Simulation summary

compound; case; functional; remark; result
chlorine-covered silicon (111) surface; reaction H(g) + Cl* → HCl(g) (abstraction by a radical) at a surface Si atom, lateral cell area of 1.15 nm²; HSE06-D3(BJ)//r²SCAN+rVV10; r2SCAN+rVV10 missed its lab check on barriers; "barrier height referenced to the adsorbed state 0.35 eV; apparent activation energy (TS relative to the separated reactants) 0.33 eV; Ea,rev (from adsorbed products) 0.98 eV; overall energy barrier including desorption (largest rise from any state to a later one) 0.35 eV"
SiO2 (amorphous, dried, strained exposed Si, 1.4 free OH/nm²); reaction Si3H8 → SiH(SiH3)2* + H* (opening one of the surface's Si-O bonds), slab cell with a surface area of 1.45 nm²; optB88-vdW//r²SCAN+rVV10; "r2SCAN+rVV10 missed its lab check on barriers; one patch of a glass that a learned potential made; the slab has a lower form"; "surface reaction barrier starting from the adsorbed state 0.54 eV; apparent barrier (transition state vs. separated reactants) -0.24 eV"
H-terminated Si(001)-(2×1); "reaction BCl3(g) + H* → BCl2* + HCl(g) (exchange with a surface group; the two bonds swap partners) at a surface Ge atom next to Si, lateral cell area of 2.36 nm²"; ωB97M-V//r²SCAN+rVV10 with a CCSD(T) cluster correction; not checked against measurements; "barrier height referenced to the adsorbed state 1.61 eV; apparent activation energy (TS relative to the separated reactants) 1.30 eV; Ea,rev (from adsorbed products) 1.07 eV; overall energy barrier including desorption (largest rise from any state to a later one) 1.61 eV"
(0001)-oriented β-Si3N4 surface functionalized with chlorine at 6.0 atoms/nm² and NH at 6.0 groups/nm²; reaction Cl* + SiMe3(NMe2) → NMe2* + SiMe3Cl (SiMe3(NMe2) = (dimethylamino)trimethylsilane), slab cell with a surface area of 1.50 nm²; rev-vdW-DF2//r²SCAN+rVV10; "r2SCAN+rVV10 missed its lab check on barriers; the saddle covers only part of the step"; "surface reaction barrier starting from the adsorbed state 3.54 eV; apparent barrier (transition state vs. separated reactants) 3.15 eV"